third intermediate in the aqueous cleavage of the Si-C bond of SiF3-C(SiH3)3 (a cluster model of SiC or SiCO) by F⁻, 3 further explicit waters, etchant at 1 mol/L, associative path; at this point: with the bond broken and a new group on the center by ωB97M-V/SMD//B3LYP-D4 => IAO atomic charge at the Si centre 2.10 e, IAO charge on the leaving C -1.52 e, WBI of the newly formed Si–O bond 0.46
TS3 (Si(GeH3)(OH)2-GeH3 + HF, Si–Ge cleavage path, SiGe cluster model, aq.), 4 further explicit waters, etchant at 1 mol/L, associative path; at this point: H transfer by ωB97M-V/SMD//B3LYP-D4 => IAO atomic charge at the Si centre 1.61 e, IAO charge on the leaving Ge -0.20 e
fourth transition state in the aqueous cleavage of the Si-Ge bond of SiH-Ge at a corner of a ten-atom cage cut from silicon and capped with H, as on a (111) face, with Si elsewhere (a cluster model of SiGe) by F⁻, 3 further explicit waters, etchant at 1 mol/L, associative path; at this point: H transfer by ωB97M-V/SMD//B3LYP-D4 => IAO atomic charge at the Si centre 0.74 e, IAO charge on the leaving Ge -0.19 e
second intermediate in the aqueous cleavage of the Si-Si bond of SiH3-SiH3 (a cluster model of silicon) by NH3, 3 further explicit waters, etchant at 1 mol/L, direct path with no adduct; at this point: with the bond broken and a new group on the center by ωB97M-V/SMD//B3LYP-D4 => IAO atomic charge at the Si centre 0.96 e, IAO charge on the leaving Si -0.28 e
second intermediate in the aqueous oxidation of the Si-Ge bond of Si(OH)3-GeH3 (a cluster model of SiGe) by H2O2 with F⁻, 3 further explicit waters, etchant at 1 mol/L, its parts already together, multistep oxidation; at this point: with the bond broken and a new group on the center by ωB97M-V/SMD//B3LYP-D4 => IAO atomic charge at the Si centre 2.00 e, IAO charge on the leaving Ge -0.36 e, WBI of the newly formed Si–F bond 0.61
fourth transition state in the aqueous cleavage of the Si-Si bond of Si(NH2)3-SiH3 (a cluster model of silicon-rich nitride) by HF2⁻, 3 further explicit waters, etchant at 1 mol/L, associative path; at this point: H transfer by ωB97M-V/SMD//B3LYP-D4 => IAO atomic charge at the Si centre 1.85 e, IAO charge on the leaving Si 0.04 e
INT2 for cleavage of the Si-Ge bond of the SiGe model cluster Si(GeH3)(OH)2-GeH3 by F⁻ in aqueous solution, no further explicit waters, etchant at 1 mol/L, associative path; at this point: with the bond broken and a new group on the center by ωB97M-V/SMD//B3LYP-D4 => IAO atomic charge at the Si centre 1.62 e, IAO charge on the leaving Ge -0.39 e, WBI of the newly formed Si–F bond 0.59
the second intermediate in the aqueous cleavage of the Si-Si bond of SiF3-SiF3 (a cluster model of silicon) by OH⁻, 3 further explicit waters, etchant at 1 mol/L, associative path; at this point: with the bond broken and a new group on the center by ωB97M-V/SMD//B3LYP-D4 => IAO atomic charge at the Si centre 2.11 e, IAO charge on the leaving Si 0.95 e, WBI of the newly formed Si–O bond 0.86